## ordered GeSe0.5S0.5 [Pmc2_1, no. 26]
r²SCAN+rVV10 results
magnetization M: 0.00 μB/atom

## NiBr2O6 [P2_1, no. 4]
r²SCAN+U results
remark: the magnetic order is undecided
magnetization M: 0.22 μB/atom

## Ga3In4N7 [P3_1, no. 144]
r²SCAN results
magnetization M: 0.00 μB/atom

## MoMgF6 [R-3, no. 148]
r²SCAN+U+rVV10 results
remark: the magnetic order is undecided
magnetization M: 0.25 μB/atom

## alpha-Mo3Gd2O12
r²SCAN results
remark: the magnetic order is undecided
magnetization M: 0.82 μB/atom

## Zr3C2Cl2 [P3m1, no. 156]
r²SCAN results
magnetization M: 0.00 μB/atom

## ordered CuGa0.5Al0.5Se2 [I-42m, no. 121]
r²SCAN results
magnetization M: 0.00 μB/atom

## InCsSb4 [Fdd2, no. 43]
r²SCAN+rVV10 results
magnetization M: 0.00 μB/atom

## AlZn3Se4 [P-43m, no. 215]
r²SCAN results
magnetization M: 0.00 μB/atom

## Al2MgSe4 [R-3m, no. 166]
HSEsol results
magnetization M: 0.00 μB/atom

## HgTaHfC [R3m, no. 160]
PBEsol results
magnetization M: 0.00 μB/atom

## MoI3 [Pmmn]
r²SCAN+rVV10 results
magnetization M: 0.00 μB/atom

## Th2Te3 [Pnma, no. 62]
r²SCAN+rVV10 results
magnetization M: 0.00 μB/atom

## NiGeO3 [C2/c]
r²SCAN+U results
magnetization M: 0.00 μB/atom

## Mg4CuAg2Li5Ge4Te16 [P1, no. 1]
r²SCAN results
magnetization M: 0.00 μB/atom

## NiCa2 [Pnma, no. 62]
r²SCAN results
magnetization M: 0.00 μB/atom

## aragonite-type PrBO3
HSE06 results
remark: 4f moments left out
magnetization M: 0.00 μB/atom

## TaFeO4 [I4_1md, no. 109]
r²SCAN+U results
magnetization M: 0.00 μB/atom

## zircon VLuO4
r²SCAN results
magnetization M: 0.00 μB/atom

## K3O [R-3c, no. 167]
r²SCAN results
magnetization M: 0.00 μB/atom

## ordered Ga0.875Al0.125Sb0.5As0.5 [P-42m, no. 111]
r²SCAN+rVV10 results
magnetization M: 0.00 μB/atom

## La6Sr21O26 [P1, no. 1]
r²SCAN results
magnetization M: 0.00 μB/atom

## Ca2Al3Hf18N23 [R3m]
r²SCAN results
magnetization M: 0.00 μB/atom

## PtB [P6_3/mmc, no. 194]
r²SCAN results
magnetization M: 0.00 μB/atom

## Bi2PTe3I2Br [Cm]
rev-vdW-DF2 results
magnetization M: 0.00 μB/atom

## ZnHfN2 [Pna21]
HSE06 results
magnetization M: 0.00 μB/atom

## AlSe [R3m]
r²SCAN+rVV10 results
magnetization M: 0.00 μB/atom

## Mn4NiO5 [R-3m, no. 166]
r²SCAN+U results
magnetization M: 0.00 μB/atom

## BiNiMgLi [F-43m, no. 216]
HSE06 results
magnetization M: 0.00 μB/atom

## CsCu2NbTe4 [C2]
r²SCAN+rVV10 results
magnetization M: 0.00 μB/atom

## Ni2Bi4O9 [P2_1/c, no. 14]
r²SCAN+U results
magnetization M: 0.00 μB/atom

## Mn3Fe2N3 [I4/mmm]
r²SCAN results
magnetization M: 0.00 μB/atom